compound; symmetry; case; method; remark; result
a-HfO2 slab with 6.7 surface OH per nm²; -; "methoxo(methyl)bis(methylcyclopentadienyl)hafnium adsorbed on a full inhibitor layer of acetylacetone (enol) (bound by Hacac + OH* → C5H7O2* + H2O; 3.3 per nm²), less one molecule per cell,, 1.19 nm² slab cell, gas phase at 10 Pa"; transition-state theory on HSE06-D3(BJ)//r²SCAN+rVV10; "not checked against measurements; one patch of a glass that a learned potential made; with estimated vibrations"; log10 of the equilibrium fractional coverage by the intact molecule, ignoring reactions (250 °C) -6.8
amorphous SiO2 surface with OH at an areal density of 4.1 nm⁻²; -; "C atom (in a molecule with no bond to the surface; bonded to 2 H and 2 C; one of 2 alike) of intact adsorbed BuNH2, at a coverage of 0.69/nm²"; PBEsol ΔSCF on r²SCAN+rVV10 geometries; "not checked against measurements; one small patch, and a learned potential made the glass; the surface is metastable, as it has a lower form"; core-level C 1s binding-energy shift (relative to C bonded to 2 H and 2 C in gaseous BuNH2, 1.52 and 1.52 Å from its heavy neighbours) -0.77 eV
SiHCl3 adsorbed on the clean Ni(111) surface; -; coverage 1.20 per nm², reacted: split into SiCl2 (on Ni), H (on Ni) and Cl (on Ni), 1 Si-H and 1 Si-Cl bonds opened; vdW-DF2; "the same calculation in r2SCAN+rVV10 missed its lab check; other products may be lower"; reactive adsorption energy from the gas (negative if exothermic) -1.35 eV
SrTiO3 perovskite with 2 Ta on Ti sites and 1 strontium vacancy per 4 f.u.; -; lowest-energy config. found, stress = 0, SG C2, pseudocubic a ≤ b ≤ c, single domain, 0 K, const. strain; DFT-LDA; "the same calculation in r2SCAN+rVV10 missed its lab check; the cell is polar, so this may be a frozen ferroelectric's response; omits the quantum motion that keeps real SrTiO3 non-polar"; "permittivity between fields of ±1 MV/cm (along a) 151; polarization induced by 1 MV/cm (along a) 13.30 μC/cm²; energy density stored at 1 MV/cm (along a) 5.51 J/cm³"
the gas-phase protolysis GeCl4 + N2H4 → GeCl3NHNH2 + HCl; -; -; CCSD(T)//ωB97X-D3(BJ); -; reaction enthalpy at 298 K 29.0 kJ/mol
nickel monosilicide (NiSi); Pnma; vacancy-mediated migration of aluminum, substitutional on the Si site, paired with a Si vacancy, b < a < c setting; r2SCAN meta-GGA; -; "Bader charge of Al (at the transition state) 2.04 e; magnetic moment of Al (at the transition state) 0.0 μB; relaxation volume (at the transition state) 0.8 Å³; shortest Al-Ni distance (at the transition state) 2.31 Å; shortest Al-Si distance (at the transition state) 2.55 Å"
clean W(110) surface; -; "reaction [C4H9O3P]H* + MoO2Cl2 → [C4H9O3P]MoOCl2(OH)* at a full inhibitor layer of butylphosphonic acid (bound by BuPO3H2 → PC4H10O3* + ½ H2; 5.4 per nm²), less one molecule per cell,, 1.48 nm² slab cell, gas phase at 10 Pa"; transition-state theory on rev-vdW-DF2//r²SCAN+rVV10; "not checked against measurements; from a constrained structure, not a true saddle; its electronic state is in doubt; other bonds change too; the reference layer relaxed to a lower form; the top may be a constrained point on the way into the layer; with estimated vibrations"; log10 of the reverse rate constant in s⁻¹ (400 °C) 2.7
bimolecular gas-phase addition step HI + MoO2Cl2 → MoO(OH)Cl2I; -; -; PBE0-D3(BJ)//ωB97X-D3(BJ); not checked against measurements; activation enthalpy at 298 K (from separated reactants, singlet path) 49.1 kJ/mol
surface site with coordination number 5 on α-AlF3(01-12); -; ligand transfer F* + SiCl4 → Cl* + SiFCl3, which hands Cl to a top Al atom (originally bonded to 5 F), in-plane supercell area: 1.92 nm2; r²SCAN+rVV10; -; "zero-point correction to the activation barrier (from the adsorbed state) 0.00 eV; zero-point correction to the transition-state energy (relative to the separated reactants) 0.02 eV; zero-point correction to the adsorption energy before reaction 0.02 eV"
amorphous In-Ga-Zn oxide (In:Ga:Zn = 3:1:2); -; Zn atom (bonded to 5 O at 2.00 to 2.17 Å), defect-free, quenched sample 3; LAK on r²SCAN geometries; "such values missed their lab check; a learned potential made the glass; the sign means little, as η is near 1"; quadrupole coupling C_Q of ⁶⁷Zn -17.0 MHz
polar orthorhombic (Pca21) Hf0.5Zr0.5O2 with La on 3.12% of the cation sites, Ga on 3.12% of the cation sites and compensating vacancies on 1.56% of the O sites; -; stress-free, one quasi-random Hf15Zr15LaGaO63 cell, uniform polarization reversal with the polar and spacer layers swapping roles; r2SCAN meta-GGA; "not checked against measurements; another path to the same state is lower"; switching barrier 60.4 meV per formula unit
interstitial H in amorphous In-Ga-Zn oxide (In:Ga:Zn = 4:2:3); -; mean over sites; HISS + transition-state theory with r²SCAN prefactors; "a learned potential made the glass; not checked against measurements; in r2SCAN it would probably ionise first at some sites"; "log10 of the lowest-barrier hop's rate per second (charge -1, H moves among the metals, at 100 °C) 1.8; log10 of the lowest-barrier hop's rate per second (charge -1, H moves among the metals, at 250 °C) 5.0; log10 of the lowest-barrier hop's rate per second (charge -1, H moves among the metals, at 400 °C) 6.8"
gas-phase reaction MoO2Br2 + SiF(OSiH3)3 → MoO2BrF + SiBr(OSiH3)3; -; "second reactant: a molecular model of a fluoride; surface modeled: silica"; transition-state theory with Eckart tunneling on PW6B95-D3(BJ)//ωB97X-D3(BJ); not checked against measurements; "log10 of the rate constant in cm³ molecule⁻¹ s⁻¹ (100 °C, high-pressure limit) -31.5; log10 of the rate constant in cm³ molecule⁻¹ s⁻¹ (200 °C, high-pressure limit) -28.4; log10 of the rate constant in cm³ molecule⁻¹ s⁻¹ (300 °C, high-pressure limit) -26.3; log10 of the rate constant in cm³ molecule⁻¹ s⁻¹ (400 °C, high-pressure limit) -24.8"
one Pd atom on free-standing graphene with a four-atom vacancy (one C plus its three nearest neighbours removed) whose 6 rim atoms each carry one H; -; -; RPBE on r²SCAN+rVV10 geometries; the same calculation in r2SCAN+rVV10 missed its lab check; "binding energy (at its deepest site, against the free atom, positive if bound) 1.32 eV; energy relative to the free atom (at the transition state for passing through) -0.87 eV; energy relative to an adatom on the pristine sheet (at its deepest site) -0.67 eV; energy relative to an adatom on the pristine sheet (at the transition state for passing through) -0.21 eV"
wurtzite GaN co-doped with Mg (25% of cation sites) and Si (25% of cation sites); -; cell and ions relaxed to zero stress, one Ga24Mg12Si12N48 SQS cell, single ferroelectric domain; r²SCAN+rVV10; not checked against measurements; "piezoelectric constant e33 1.09 C/m²; piezoelectric constant e31 -0.45 C/m²; piezoelectric constant e15 -0.28 C/m²; piezoelectric constant e31,f of a clamped film -0.76 C/m²"
Si(001) with an overlayer of HfSiO4; -; "O atom (bonded to 2 Si at 1.64 to 1.66 Å with an angle of 141°; 4.2 Å from the defect's centre; 0.1 Å into the Si from the interface) at a Si dangling bond (backed by three Si) (charge -1; 0.3 Å into the Si from the interface) in a stack"; r²SCAN ΔSCF on HSE06 geometries; "atoms' shifts narrowly missed their lab check; one small model of the interface"; core-level O 1s binding-energy shift (relative to the same atom without the defect) -0.32 eV
interstitial H near the interface in model 2 of a-SiO2 on a-InGaZnO4; -; amorphous InGaZnO4 layer, 3.1 Å away from interface 1, bonded to 1 oxygen when the charge is +1 and to 1 zinc when it is -1, Fermi level at the top of the valence band of amorphous InGaZnO4, with respect to H2 molecules; r2SCAN meta-GGA; "one site in one model; not checked against measurements"; formation energy (charge +1) -2.17 eV
rutile tin(IV) oxide; -; vanadium at the tin position, charge state +1, free-carrier scattering neglected, defect concentration 1 × 10²⁰ cm⁻³, directionally averaged; HSE06 (partly with r²SCAN force constants) + T-matrix and Boltzmann transport; "the same calculation in r2SCAN missed its lab check on dopants that give free carriers; the defect's scattering is probably a little low; the change in the bonds probably reaches beyond the atoms calculated; rough, as an atom is too loosely held to be harmonic"; "lattice thermal conductivity at 200 K 54.8 W/(m K); lattice thermal conductivity at 400 K 27.5 W/(m K); lattice thermal conductivity at 600 K 18.4 W/(m K)"
2×1-reconstructed Si(100) with both atoms of each dimer terminated by one H apiece; -; tricarbonyl(cycloheptatriene)molybdenum adsorbed, 1.18 nm² periodic slab model; transition-state theory on optB88-vdW//r²SCAN+rVV10; not checked against measurements; "log10 of the rate constant of molecular desorption in s⁻¹ (150 °C) 10.6; log10 of the rate constant of molecular desorption in s⁻¹ (250 °C) 12.0; log10 of the rate constant of molecular desorption in s⁻¹ (350 °C) 12.9"
the gas-phase dissociative ionization e⁻ + WBr → W + Br⁺ + 2 e⁻; -; -; PBE0-D3(BJ)//ωB97X-D3(BJ); "not checked against measurements; includes a large, rough spin-orbit shift; a ground state's spin is unsure"; thermochemical threshold energy at 0 K 15.33 eV
V3Zn2N; P4_132; structure optimized with r2SCAN; DFT (PBEsol); -; product ρλ of resistivity and mean free path (constant mean free path) 41.5 ×10⁻¹⁶ Ω m²
an O vacancy holding two H in amorphous In-Ga-Zn oxide (In:Ga:Zn = 4:1:1); -; mean over sites; HSE06 (relaxed in HSE06); "a learned potential made the glass; not checked against measurements; the RPA puts such levels lower in energy"; "transition level below conduction band (+2/0) -0.87 eV; transition level below conduction band (+2/0, after any downhill hop at each charge) -0.83 eV"
bixbyite diindium trioxide; Ia-3; nitrogen interstitial (N_i), charge 0, spin 1/2, about C1 symmetry, nucleus: O with 1 N at 1.34 Å and 2 In at 2.07 to 2.34 Å, part of the defect, 1.34 Å from the atom with the most spin; HSE06 hybrid DFT; -; net p spin on the atom (in its PAW sphere) 0.292 electrons
Rh(SiH3)(g) + e⁻ → Rh(g) + SiH3⁻(g); -; -; B2GP-PLYP-D3(BJ)//ωB97X-D3(BJ); "not checked against measurements; a ground state's spin is unsure; an atom's spin-orbit lowering may be too small"; thermochemical threshold energy at 0 K 1.59 eV